Computed values

bare Rh(111) surface, surface Rh atom (bonded to 9 Rh, and to Co of the adsorbate; level with the adsorbate-free surface's top heavy atom) beside reacted Co(CO)3(NO) (split into C2CoNO3 (on Rh) and CO (on Rh)), adsorbate coverage of 1.01 per nm² by PBEsol ΔSCF on r2SCAN+rVV10 geometries (remark: its lab check passed, but had no case like this; other products may be lower) -> EB(Rh 3d5/2) (EF = 0, calibrated to one experimental line) 306.85 eV, EB(Rh 3d5/2) − EB(substrate Rh 3d5/2) -0.37 eV